Calculated properties

Q: What does WC give for a (100) film of LaAuGaAl2 (about 9 Å thick ({100} on the underlying tetragonal axes), with Sn for the outermost Al)?
A: The work function is 3.9 eV.

Q: What does SOGGA give for a (010) slab of orthorhombic Ga2 Ir1 La5 (Pbam) (18.1 Å slab)?
A: The work function is 2.7 eV.

Q: What does vdW-DF2 give for a (10-10) slab of rhombohedral Ag1 Cu2 Ga1 Sc4 (R-3m) (4.0 Å slab)?
A: The work function is 2.9 eV.

Q: What does N12 give for a (100) slab of tetragonal Co1 O6 Sr2 Tc1 (I4/m) (10.9 Å slab) (remark: not the ground state)?
A: The work function is 4.5 eV.

Task: estimate the DFT-HSE06 result for a (101) slab of tetragonal Au1 Bi2 Ca1 (P4/nmm) (12.6 Å slab).
Answer: work function 4.2 eV

Q: What does DFT-r2SCAN give for a (100) slab of monoclinic B1 Mg2 (C2/m) (10.8 Å slab)?
A: The work function is 3.6 eV.

Q: What does DFT-r2SCAN give for a (11-20) slab of rhombohedral Cu1 In1 Sn1 (R-3m) (8.9 Å slab)?
A: The work function is 4.3 eV.

Q: What does HSE12s give for the (100) surface of Zr3Cr2N5 (C2/m) (17.5 Å film)?
A: The work function is 4.2 eV.

Task: estimate the rev-vdW-DF2 result for a (110) slab of tetragonal Ge2 Nb1 Ru3 (P4/mmm) (10.6 Å slab).
Answer: work function 4.6 eV

Task: estimate the DFT-PBEsol result for a (110) film of Sr2MgZn (about 8 Å thick, with In for the outermost Mg).
Answer: work function 3.0 eV

Task: estimate the DFT-HSE06 result for the (110) surface of Ti5Pt4Pd (P4/mmm) (7.9 Å film).
Answer: work function 4.1 eV

Task: estimate the r2SCAN+SOC result for a (10-10) slab of hexagonal Ge3 La2 Zn6 (P-62m) (19.7 Å slab).
Answer: work function 3.2 eV

Q: What does HSE03 give for a (10-10) slab of hexagonal Al1 Ca1 Mg1 (P-62m) (20.3 Å slab)?
A: The work function is 3.1 eV.

Q: What does BLYP give for a (100) slab of tetragonal Ce1 P2 Ru2 (I4/mmm) (4.0 Å slab)?
A: The work function is 3.8 eV.

Task: estimate the DFT-PBEsol result for a (100) slab of tetragonal Bi1 Sc1 Zr1 (P4/nmm) (10.6 Å slab).
Answer: work function 3.7 eV

Task: estimate the DFT (LDA) result for the (110) surface of VRh2Ga (P4/mmm) (7.9 Å film).
Answer: work function 5.0 eV